Calculated properties

Crystal & Space group & Case & Theory & Remark & Result \\
\hline
monoclinic zirconium dioxide & No. 14 & defect pair of nitrogen replacing oxygen and tantalum replacing zirconium, charge 0, on the O site with 4 Zr at 2.15 to 2.27 Å, atom: O with 1 Ta at 1.98 Å and 2 Zr at 2.14 to 2.21 Å, 2.0 Å from the defect & r2SCAN ΔSCF & such values missed their lab check & core-level O 1s binding-energy shift (relative to the same site in the perfect crystal) 0.26 eV; core-level O 1s binding-energy shift (relative to the mean over O's sites in the perfect crystal) 0.04 eV; initial-state part of the O 1s shift (relative to the same site in the perfect crystal) 0.33 eV; final-state (screening) part of the O 1s shift (relative to the same site in the perfect crystal) -0.07 eV \\
Rh & Fm-3m & adsorbed atomic Cl on the (111) surface, unreconstructed, with the B step (close-packed, with a triangular microfacet), on the vicinal (332) surface with terraces 12.3 Å wide, one Cl per 8.0 Å of step, with Cl at the step, in an fcc hollow, bonded to 2 Rh of the step's edge and 1 Rh of the terrace & PBEsol & converged only to about 0.04 eV & change in the work function from the clean surface's 0.01 eV \\
gas-phase metathesis reaction Sc(N(CH3)2)3 + Si2H6 ⟶ ScH(N(CH3)2)2 + CH3N(CH3)SiH2SiH3 & - & - & ωB97X-D3(BJ) & - & Sc-N distance (reacting bond in the first reactant) 2.00 Å; Sc-N Mayer bond order (reacting bond in the first reactant) 0.88; Hirshfeld charge on the Sc in the first reactant 0.68 e; Si-H distance (reacting bond in the second reactant) 1.49 Å; Si-H Mayer bond order (reacting bond in the second reactant) 0.95; Hirshfeld charge on the Si at the reaction site in the second reactant 0.2 e \\
Zn_Al at the Σ3 (111)[1-10] STGB in CsCl-type IrAl & - & substituting on the most open Al site, one solute atom per 0.62 nm² & r2SCAN & not checked against measurements & segregation energy from a substitutional site in bulk IrAl (negative if bound) 0.25 eV \\
gas-phase protolysis SiH(N(CH3)2)3 + PH3 → CH3N(CH3)Si(N(CH3)2)(PH2)N(CH3)CH3 + H2 & - & - & ωB97X-D3(BJ) & - & Si-P distance (new bond in the first product) 2.26 Å; Si-P Mayer bond order (new bond in the first product) 1.07; Hirshfeld charge on the Si in the first product 0.39 e; H-H distance (new bond in the second product) 0.76 Å; H-H Mayer bond order (new bond in the second product) 1.00 \\
the reactant complex of the gas-phase protolysis Co(acac)2 + CH3CH(CH3)OH → Co(CH3CH(CH3)O)(acac) + Hacac & - & quartet; Hacac: acetylacetone (enol), acac: acetylacetonate & ωB97X-D3(BJ) & - & entropy at 298 K and 1 bar relative to the separated reactants -168.6 J/(mol K); total Hirshfeld charge on the first reactant's atoms -0.15 e; net spin population on the first reactant's atoms 2.96 \\
α-cristobalite SiO2(101) with 4.9 single silanols per nm² & - & band of the C-C stretch of CH3 bonded to C (mixed with the rock of CH3 bonded to C; the higher in wavenumber of 2 such; 2 modes per cell) at the reacting site after the step O-H* + Hf(OEt)4 → O-Hf(OEt)3* + EtOH, 1.6 nm² cell & r2SCAN+rVV10 & such values missed their lab check in r2SCAN+rVV10; the product may have lower forms & harmonic wavenumber of the band's lowest mode 1087 cm-1; harmonic wavenumber of the band's highest mode 1094 cm-1 \\
Cl-terminated m-HfO2(-111) (9.2 Cl nm⁻²) & - & ligand transfer Cl* + SiI(CH3)3 → I* + SiCl(CH3)3, which hands I to a top Hf atom (originally bonded to 4 O and 3 Cl), 1.31 nm² cell & HSE06-D3(BJ)//r2SCAN+rVV10 & r2SCAN+rVV10 missed its lab check on barriers; a lower path may exist; includes a rearrangement after desorption; includes the strain of a crowded layer & overall barrier (largest rise from any state to a later one, desorption included) 2.10 eV \\